When Ca on Ga's site next to F on N's site in wurtzite GaN (space group P63mc) (charge 0, spin 1/2, about C1 symmetry, nucleus: Ca with 1 F at 2.18 Å and 3 N at 2.21 to 2.24 Å, part of the defect, 3.12 Å from the atom with the most spin) is calculated with PBEsol on HSE06 geometries (remark: this charge is never the stable one; the isotropic part lacks core polarization), the a_iso for calcium-43 is -21.7 MHz and the anisotropic ⁴³Ca hyperfine constant b (A∥ = a + 2b) is -2.83 MHz.

When Ca_{Si} in 4H-carborundum (space group P6₃mc) (4H polytype, charge -1, spin 1/2, on the quasi-cubic site of Si, about Cs symmetry, nucleus: Ca with 5 C at 2.23 to 2.95 Å, part of the defect, 2.23 Å from the atom with the most spin) is calculated with DD-PBE0 on HSE06 geometries (remark: the isotropic part lacks core polarization), the a_iso for calcium-43 is -4.24 MHz and the anisotropic ⁴³Ca hyperfine constant b (A∥ = a + 2b) is -8.71 MHz.

We ran HSE06 on the Ca_{Al}-Ca_{Al} associate in wurtzite aluminium nitride (charge +1, spin 3/2, about C1 symmetry, nucleus: Ca with 5 N at 2.16 to 2.73 Å, part of the defect, 2.28 Å from the atom with the most spin) (remark: the ground state is unsure; the isotropic part lacks core polarization) and found that its a_iso for calcium-43 is -7.48 MHz and its anisotropic ⁴³Ca hyperfine constant b (A∥ = a + 2b) is -2.62 MHz.

When Ca on Zr's site next to N on O's site in monoclinic ZrO2 (space group P21/c) (charge +2, spin 1/2, on the O site with 3 Zr at a mean 2.09 Å, about C1 symmetry, nucleus: Ca with 6 O at 2.17 to 2.37 Å and 1 N at 2.94 Å, part of the defect, 2.94 Å from the atom with the most spin) is calculated with HSE06 (remark: the isotropic part lacks core polarization), the a_iso for calcium-43 is 0.49 MHz and the anisotropic ⁴³Ca hyperfine constant b (A∥ = a + 2b) is -0.17 MHz.

When Ca_{Al} in α-aluminum(III) oxide (charge +1, spin 1, about C1 symmetry, nucleus: Ca with 6 O at 2.08 to 2.29 Å, part of the defect, 4.08 Å from the atom with the most spin) is calculated with DD-PBE0 on HSE06 geometries (remark: the isotropic part lacks core polarization), the a_iso for calcium-43 is -12.4 MHz and the anisotropic ⁴³Ca hyperfine constant b (A∥ = a + 2b) is 1.68 MHz.

When Caᵢ in diamond cubic elemental silicon (charge 0, spin 1, about C3v symmetry, nucleus: Ca with 10 Si at 2.56 to 2.82 Å, part of the defect and with the most spin) is calculated with PBEsol on HSE06 geometries (remark: probably depends on the cell's size; the isotropic part lacks core polarization), the a_iso for calcium-43 is -0.20 MHz and the anisotropic ⁴³Ca hyperfine constant b (A∥ = a + 2b) is 0.15 MHz.

We ran DD-PBE0 on HSE06 geometries on the Ca_{Y}-Ca_{Y} associate in cubic yttrium sesquioxide (charge -1, spin 1/2, on the Y site with 6 O at a mean 2.28 Å and the Y site with 6 O at a mean 2.28 Å, about C1 symmetry, nucleus: Ca with 6 O at 2.30 to 2.49 Å, part of the defect, 2.49 Å from the atom with the most spin) (remark: this charge is never the stable one; the isotropic part lacks core polarization) and found that its a_iso for calcium-43 is 1.44 MHz and its anisotropic ⁴³Ca hyperfine constant b (A∥ = a + 2b) is -0.24 MHz.